Calculated properties

r²SCAN+rVV10 run on Si0.5Ge0.5(100)-(2×1), with one Cl on each dimer atom, N atom (in N2, which has no bond to the surface; bonded to N; one of 2 alike) of reacted N2O (split into N2 (with no bond to the surface) and O (on Si)), coverage 0.82 per nm² (remark: one random arrangement of the alloy; other products may be lower) finished: bond length N-N = 1.09 Å, height above the adsorbate-free surface's top heavy atom = 2.5 Å
HSE06 at r²SCAN's lattice run on wurtzite gallium mononitride (space group No. 186), Al-N pair (Al_Ga–N_i), defect charge 0, C1 point symmetry finished: bond length N-N (at the defect) = 1.352 Å, mean distance from Al to 4 N neighbours (for the defect's Al) = 1.885 Å
r²SCAN+rVV10 run on bare Cu(100), N atom (in N2; bonded to N) of reacted N2O (split into N2 (on Cu) and O (on Cu)), coverage 0.99 per nm² (remark: other products may be lower) finished: bond length N-N = 1.10 Å, height above the adsorbate-free surface's top heavy atom = 3.2 Å
HSE06 at r²SCAN's lattice run on C-type yttrium(III) oxide, N-N pair (N_O–N_O), defect charge +1, C2 point symmetry finished: bond length N-N (at the defect) = 1.376 Å
HSE06 at r²SCAN's lattice run on wurtzite aluminium nitride (space group No. 186), Ge-N pair (Ge_Al–N_i), Cs-symmetric defect, net charge 0 finished: bond length N-N (at the defect) = 1.460 Å